Task: estimate the PBEsol on HSE06 geometries result for Ga on P's site in zinc-blende GaP (space group F-43m) (charge -1, spin 1/2, about Cs symmetry, nucleus: P with 4 Ga at 2.35 to 2.37 Å, 3.97 Å from the atom with the most spin).
Answer: net spin on the atom (in its Voronoi cell) 0.032 electrons

Q: What does r2SCAN on HSE06 geometries give for Mg on C's site next to S on C's site in C (space group Fd-3m) (charge -1, spin 1/2, about Cs symmetry, nucleus: C with 4 C at 1.47 to 1.57 Å, 2.89 Å from the atom with the most spin, mean of 2 alike) (remark: this charge is never the stable one; probably depends on the cell's size)?
A: The net spin on the atom (in its Voronoi cell) is 0.006 electrons.

Q: What does r2SCAN on HSE06 geometries give for S incorporated on the O sublattice neighboring Si incorporated on the Hf sublattice in monoclinic hafnia (space group P21/c, No. 14) (charge +1, spin 1/2, on the O site with 4 Hf at a mean 2.20 Å, about C1 symmetry, nucleus: Si with 4 O at 1.66 to 1.83 Å and 1 S at 2.18 Å, part of the defect, 2.18 Å from the atom with the most spin) (remark: this charge is never the stable one)?
A: The net spin on the atom (in its Voronoi cell) is -0.006 electrons.

Q: What does PBEsol on HSE06 geometries give for a Ta interstitial in α-aluminum oxide (space group R-3c, No. 167) (charge 0, spin 1/2, about C1 symmetry, nucleus: Ta with 6 O at 2.16 to 2.22 Å and 2 Al at 2.31 Å, part of the defect and with the most spin)?
A: The net spin on the atom (in its Voronoi cell) is 0.634 electrons.